First-principles data

Calculations on PdCo2Fe (P4/mmm) with vdW-DF-cx (remark: doubtful: it includes the strain energy of another functional's geometry) yield an enthalpy of formation of 0.0 eV/atom.
Calculations on AlGaO3 (R3c) with RPA@r2SCAN yield an enthalpy of formation of -2.8 eV/atom.
Calculations on Fe3Mn (P4/mmm) with LDA (remark: doubtful: it includes the strain energy of another functional's geometry) yield an enthalpy of formation of 0.1 eV/atom.
Calculations on Pb2K2AsP (R3m) with r2SCAN yield an enthalpy of formation of -0.4 eV/atom.
With MACE-MPA-0 (machine-learned potential), we obtain for Ru2Si3Ge (Pn-3m) an enthalpy of formation of -0.2 eV/atom.
Calculations on C8H24Cl2AuN4O8 (P-1) with HSE06+D3(BJ) (remark: doubtful: it includes the strain energy of another functional's geometry) yield an enthalpy of formation of -0.2 eV/atom.
With HSE06+D3(BJ), we obtain for C5H10N10S2 (P-1) an enthalpy of formation of 0.2 eV/atom.
With PBEsol, we obtain for SnNiPt2 (P4/mmm) an enthalpy of formation of -0.4 eV/atom.
With LDA, we obtain for MoZrS4 (C2/m) (remark: doubtful: it includes the strain energy of another functional's geometry) an enthalpy of formation of -1.2 eV/atom.
With r2SCAN+rVV10, we obtain for Ni5IrWTa (Amm2) an enthalpy of formation of -0.2 eV/atom.
With vdW-DF2, we obtain for Ag2AlGaO4 (C2/m) (remark: doubtful: it includes the strain energy of another functional's geometry) an enthalpy of formation of -1.8 eV/atom.
Calculations on TiNiSi-type CoMnGe with N12 (remark: doubtful: it includes the strain energy of another functional's geometry) yield an enthalpy of formation of -0.3 eV/atom.